First-principles data

r²SCAN gives BaO₃Pt (space group Pnma) a V/N of 15 Å^3/atom.

r²SCAN+rVV10 gives Sr3CaBi12 (space group Im-3m) a shear modulus of elasticity of 13 GPa and a Young's modulus of 36 GPa.

r²SCAN+U predicts that AlCrMoO₆ (space group P4₂nm) has a shear modulus of elasticity of 121 GPa and a Young's modulus of 309 GPa.

r²SCAN gives K2TiAs2 (space group Ibam) a density ρ of 2.92 g cm⁻³, an energy above the lowest-energy combination of other phases of -57 meV/atom and a cohesive energy of 3.25 eV atom⁻¹.